First-principles data

1. SrPbF6 (R-3, #148): mTASK calculated direct band gap 5.950 eV
2. MgZn5Se6 (P3m1, #156), on the lattice of MgZn5S6: GLLB-SC calculated direct band gap 3.225 eV
3. CuZnScSe3 (Cm), on the lattice of CuZnGaSe3: HISS calculated direct band gap 2.507 eV
4. NSe2 (Im-3): HSE06+D3(BJ) calculated direct band gap 0.637 eV
5. BaCO3 (R3m, #160), -0.5% biaxial strain in the (0001) plane: WC calculated direct band gap 4.660 eV
6. CaHOF (R3m), +1.6% biaxial strain in the (0001) plane, other dimensions held: DFT-PBEsol calculated direct band gap 4.950 eV
7. hexagonal Li3P (P6_3/mmc, #194), at 9 GPa: HSE06@PBE calculated direct band gap 2.789 eV
8. CsAlS2 (C2/c), +0.8% uniaxial strain along [010]: rev-vdW-DF2 calculated direct band gap 3.317 eV